formula & system & method & remark & Mo 3d5/2 BE (vs. E$_F$, one-point calibration to experiment) [eV] & ΔBE(Mo 3d5/2) vs. the substrate peak [eV] \\
\hline
pristine molybdenum (110) substrate & surface Mo atom (bonded to 10 Mo, and to Ga of the adsorbate; level with the adsorbate-free surface's top heavy atom; one of 2 alike) beside the adsorbed product of the step GaMe3 → GaMe2* + Me*, 0.89 nm⁻² coverage & RPBE ΔSCF on r2SCAN+rVV10 geometries & its lab check passed, but had no case like this; the product may have lower forms & 227.66 & -0.23 \\